DFT results

* Gd2GeO5 (space group P2_1/c), W_Ge, 1/4 substitution: OFR2 (remark: doubtful) net magnetic moment of the simulation cell (spin only) 54 μB, max. atomic spin moment m_s 6.647 μB
* MnAu4Ag (space group P4/mmm), (101) surface, 9.4 Å film: hybrid DFT (HSE06) (remark: not the ground state) calculated energy gap 0.00 eV
* Zr3IrGa5 (space group P-62m): PET-OMat-S (machine-learned potential) frequency of the lowest Γ-point optical mode (negative values denote imaginary frequencies) 103.9 cm⁻¹
* BaRhPt2Ga4 (10-10) (space group R-3m), film 6.1 angstroms in thickness: hybrid DFT (HSE06) calculated energy gap 0.00 eV
* ScMnSi, (100) film, around 8 Å in thickness, indices relative to the ordered structure's axes, outermost Mn exchanged for Cr: SOGGA magnetic moment 0.77 Bohr magnetons per atom
* RbScS2O8 (space group P-3), H_i^{0}, simulation box of 36 atoms: DFT (r2SCAN) net magnetic moment of the simulation cell (spin only) 1 μB
* VCr2Pd (space group Ama2): DFT-PBEsol (remark: doubtful) magnetic moment 0.07 Bohr magnetons per atom
* Cu3AgTiTe4 (space group I222): hybrid DFT (HSE06) E_form -0.43 eV atom⁻¹